Na2MgNiF6 (sodium magnesium nickel fluoride) [P2_1/c]
functional: r2SCAN+U
largest spin magnetic moment in an atom-centered sphere: 1.76 μB
average spin splitting in the highest 1 eV of occupied states: 0.005 eV
mean spin splitting ⟨ΔE_s⟩ of the empty bands (lowest 1 eV): 0.001 eV
ΔE (lowest non-altermagnetic order minus lowest altermagnetic order): 0.0 meV per magnetic atom

Nb2V3Ru intermetallic [R-3m]
functional: DFT (r2SCAN)
average interband ε₂ between 800 and 2500 nm: 43